Calculated properties

crystal	space group	method	calculated smallest valence-to-conduction band separation at the same k-point [eV]	observed
ZnV4O9	#85	r²SCAN+U	1.66	-
hexagonal Ge2Sb2Te5	P-3m1	r²SCAN+D4	0.37	optical gap 0.5 eV (hexagonal)